First-principles data

transition-state theory on RPBE//r2SCAN+rVV10 predicts that the etch step (*O)2SiF2 + HF(g) → (*O)SiF3 + *OH (HF breaking the Si-O back bond; once the site has reacted with 1 HF) on NH2-terminated α-cristobalite SiO2(101) at 4.9 NH2 nm⁻² (1.63 nm² supercell) (remark: r2SCAN+rVV10 missed its lab check on barriers; the surface is metastable, as it has a lower form) has a log10 of the forward rate per vacant site (s⁻¹) from the gas at a reactant partial pressure of 1 Torr and 25 °C of -19.6, a log10 of the forward rate per vacant site (s⁻¹) from the gas at a reactant partial pressure of 1 Torr and 250 °C of -10.5, a log10 of the forward rate per vacant site (s⁻¹) from the gas at a reactant partial pressure of 1 Torr and 600 °C of -5.5, a log10 of the rate constant in s⁻¹ for reaction from the adsorbed state at 25 °C of -13.6 and a log10 of the rate constant in s⁻¹ for reaction from the adsorbed state at 250 °C of -2.6.